Simulation summary

formula	symmetry	system	functional	remark	density of electronic states g(E) within roughly 0.2 eV on either side of the Fermi level [states/eV per atom]
Fr2ZnF5	P4/mmm	+2% uniaxial strain along [110], other dimensions held	HSE06	doubtful: the average over energy may be far from the value at the Fermi level itself, and can even change the other way	0.717
Zr7Cr	Cmmm	on the lattice of Ta7Cr	MS1	-	1.156
orthorhombic Ti3NbSi2	#65	-	HSE06	-	0.574
orthorhombic Nb5Pd	#65	-	LDA+SOC	-	0.882